First-principles data

compound, symmetry, functional, remark, ω_max(Γ) [cm^-1]
KNaSn2Bi2, P4mm, vdW-DF2, without LO-TO splitting, 130